Simulation summary

crystal & space group & system & theory & remark & IP [eV] \\
\hline
VPt3S2Se6 & - & Rh_Pt (site 3 of 3) in a sheet, Rh doping level: 11.1% & HISS & doubtful & 6.27 \\
MgAg2SiS4 & I-42m & (100) surface, 13.7 Å film & DFT (PBEsol) & - & 6.30 \\
monoclinic Cs2Zn2STe2 (110) & No. 12 & film thickness 8.2 Å & r2SCAN+D4 & - & 3.98 \\
BaMgPF & P4/nmm & (100) surface, 8.6 Å film & vdW-DF-C09 & - & 3.40 \\
orthorhombic TlCdBr3 (001) & No. 62 & film thickness 7.6 Å & SG4 & - & 6.27 \\
hexagonal RbLuO2 (11-20) & No. 194 & film thickness 8.5 Å & r2SCAN+D3(BJ) & - & 2.99 \\
triclinic BiTe2Br4 & No. 2 & sheet, 1-layer-thick film & r2SCAN+rVV10 & - & 6.72 \\
orthorhombic AgInSe2 (010) & No. 33 & film thickness 8.5 Å & HSEsol & - & 6.21 \\
KBaSb & P63/mmc & (11-20) surface, 11.9 Å film & WC & - & 2.46 \\
monoclinic SnGeSe3 & No. 14 & sheet, 2-layer slab & DFT (LDA) & - & 5.34 \\
tetragonal Rb2PdH4 (100) & No. 136 & film thickness 14.5 Å & AM05 & - & 4.14 \\
Ca2MnI6 & - & Te_I in a sheet, 1 in every 24 substituted & HSEsol & - & 6.60 \\
hexagonal perovskite BaNiO3 (11-20) & - & film thickness 8.4 Å & DFT (r2SCAN) & - & 5.18 \\
monoclinic HfTeSe4 & No. 12 & sheet, 3-layer slab & optB88-vdW & - & 5.73 \\
trigonal AlBNP (11-20) & No. 156 & film thickness 6.3 Å & DFT (r2SCAN) & - & 5.44 \\
trigonal Ca2MgO3 (11-20) & No. 164 & film thickness 6.5 Å & TASK & - & 3.67 \\
monoclinic CsAuSe3 (001) & No. 15 & film thickness 14.1 Å & PBEsol+D3(BJ) & - & 4.89 \\
orthorhombic FeSO4 (100) & No. 31 & film thickness 5.9 Å & GAM & not the ground state & 5.11 \\
monoclinic RhTeCl & No. 12 & sheet, 1-layer-thick film & TASK & - & 5.56 \\
tetragonal ordered MgS0.8Se0.2 (100) & No. 139 & film thickness 5.6 Å & HISS & - & 4.73 \\
tetragonal AgCd2AlO4 (100) & No. 121 & film thickness 10.1 Å & DFT (PBEsol) & - & 6.80 \\
monoclinic RbGaP (010) & No. 12 & film thickness 4.0 Å & rMS-RPBEl & - & 1.89 \\
orthorhombic LuGaO3 (100) & - & film thickness 8.3 Å & SOGGA & - & 6.10 \\
monoclinic RaS2 (010) & No. 15 & film thickness 9.6 Å & mTASK & - & 4.27 \\
monoclinic ordered In0.75Ga0.25P0.25As0.75 (010) & No. 8 & film thickness 8.4 Å & HSEsol & - & 5.46 \\
LaScNiS3 & P21/m & (010) surface, 5.6 Å film & hybrid DFT (HSE06) & - & 3.97 \\
Bi3InSe6 & Cmc21 & (100) surface, 11.5 Å film & PBEsol+D3(BJ) & - & 4.88 \\
rhombohedral ordered Mg0.2Hg0.6Zn0.2Te (11-20) & No. 160 & film thickness 9.1 Å & DFT (PBEsol) & - & 5.12 \\
monoclinic Ba3NF3 (010) & No. 11 & film thickness 8.0 Å & DFT (LDA) & - & 1.55 \\
monoclinic ordered Cd0.25Zn0.75S0.75Se0.25 (010) & No. 8 & film thickness 3.9 Å & DFT (PBEsol) & - & 6.19 \\
orthorhombic ordered Cd0.8Hg0.2S0.6Se0.4 (100) & No. 44 & film thickness 8.4 Å & TM & - & 5.81 \\
MgHg2Zn2Te5 & R3m & (11-20) surface, 8.9 Å film & AM05 & - & 5.22 \\